Task: estimate the rev-vdW-DF2 result for the splitting of surface-bound N2H4 into 2 surface-bound NH2 fragments on the (110) face of molybdenum already carrying 2.7 N(CH3)2 per square nanometer (1.12 nm² cell).
Answer: N–N distance at the transition state (breaking bond) 1.74 angstrom, magnitude of the imaginary frequency at the transition state in the rigid-slab approximation 554 cm⁻¹, net charge on the adsorbate at the saddle point (Bader partitioning) -0.22 e and ZPE(TS) − ZPE(reactant state) -0.08 eV

Q: What does HSE06 ΔSCF on r2SCAN+rVV10 geometries give for an N atom (bonded to 2 C and Zr, and to Si of the surface; one of 3 alike) of intact adsorbed Zr(NMe2)4 on pristine β-Si3N4(0001) (coverage 0.67 per nm²) (remark: not checked against measurements; the surface is metastable, as it has a lower form; partly dissociated, with a bond stretched by over 18%)?
A: The N 1s binding energy shift with respect to N bound to 2 C and one Zr in gas-phase TDMAZr is 1.83 eV.

Q: What does ωB97M-V/SMD//B3LYP-D4 give for the sixth transition state in the aqueous cleavage of the Si-N bond of Si(NH2)2F-NHSiH3 (a cluster model of silicon nitride) by HF2⁻ with NH4⁺ (3 further explicit waters, etchant at 1 mol/L, its parts already together, associative path; at this point: Si-N breaks)?
A: The WBI(Si–N_leaving) is 0.05.

Q: What does r2SCAN on HSE06 geometries give for a pair made of phosphorus substituting for germanium and an interstitial oxygen atom in zinc blende SiGe (an ordered alloy, charge 0, spin 1/2, about Cs symmetry, nucleus: Si with 4 Ge at 2.40 to 2.41 Å, 5.98 Å from the atom with the most spin, mean of 2 alike) (remark: this charge is never the stable one; probably depends on the cell's size; sensitive to the k-mesh; the isotropic part lacks core polarization)?
A: The ²⁹Si isotropic hf coupling (Axx + Ayy + Azz)/3 is -29.0 MHz and the anisotropic part b of the silicon-29 hyperfine interaction (where A∥ = a + 2b) is -1.29 MHz.

Task: estimate the DFT (r2SCAN) result for an isolated 3.99 nm thick (110) slab of cubic Nb (Im-3m) (17 atomic layers) (remark: this method missed its lab check on elements' work functions).
Answer: WF 4.58 eV

Task: estimate the DFT (r2SCAN) result for amorphous SiO2 with one added Ta atom (charge 0, mean over cells' lowest sites) (remark: this method missed its lab check; a learned potential made the glass).
Answer: dNN of Ta 1.89 angstrom

Q: What does r2SCAN+rVV10 give for monolayer Bi2Se3 on a polar monolayer of α-In2Se3 (1×1 on 1×1 cells, the polar layer strained to fit, the polar layer's dipole away from Bi2Se3, which lies on its sixfold side) (remark: not checked against measurements)?
A: The electrostatic potential step ΔV (upper minus lower vacuum) is -1.216 V.

Q: What does RPBE ΔSCF on r2SCAN+rVV10 geometries give for a Cl atom (bonded to Si) of intact adsorbed SiCl4 on distorted cubic TaN(100) without adsorbates (coverage 0.65 per nm²) (remark: its lab check passed, but had no case like this; the thin slab distorts; the surface is metastable, as it has a lower form; partly dissociated, with a bond stretched by over 18%; the slab is probably too thin, so it may be 0.4 eV off; at best metastable, as a reacted form is lower)?
A: The Cl 2p3/2 core-level binding energy relative to EF (calibrated against one experimental peak) is 199.72 eV.

Task: estimate the hybrid DFT (HSE06) result for an N-vacancy–2H complex near the interface of a Si3N4 overlayer on the polar GaN faces (5.1 Å into the amorphous Si3N4 from interface 1, the Ga face, (0001), of GaN against Si3N4) (remark: one site in one model; the passivant doesn't stay bonded at the defect; this method missed its lab check).
Answer: A_iso(29Si) of the atom with the highest spin population, q = +2 -493.3 MHz

Q: What does r2SCAN on r2SCAN+rVV10 geometries give for a surface O atom (bonded to Si, and to Sb of the adsorbate; 0.4 Å below the adsorbate-free surface's top heavy atom) beside the adsorbed product of the step O-Sb(OEt)2* + H → O-Sb(OEt)(OCHMe)* + H2 (earlier: Sb(OEt)3 binds at O-H and loses OEt as EtOH) on α-cristobalite SiO2(101) slab with single (Q3) silanols at a coverage of 4.9 nm⁻² (coverage 0.61 per nm²) (remark: the product may have lower forms; less sure, as electrons probably drifted into a level that the hole pulls down)?
A: The final-state partial charge on O from Bader analysis, including the charge of the core hole is -0.85 e.

Q: What does B3LYP-D4/C-PCM give for the first transition state in the aqueous cleavage of the Zn-O bond of Zn(OH)(H2O)2-OZn(OH)(H2O)2 (a cluster model of an oxide of In, Ga, Zn or Sn, such as IGZO or ITO) by HF with H3O⁺ (3 further explicit waters, etchant at 1 mol/L, its parts already together, a path on which the metal first binds the new group; at this point: Zn-F forms)?
A: The magnitude of the imaginary wavenumber is 101 cm⁻¹.

Task: estimate the DFT (r2SCAN) result for interstitial Au in ZrSiO4 (I41/amd) (remark: this charge state isn't settled).
Answer: nearest-neighbour Au–Si distance, charge state -2 2.26 angstrom and nearest-neighbour Au–Si distance, charge state -4 2.36 angstrom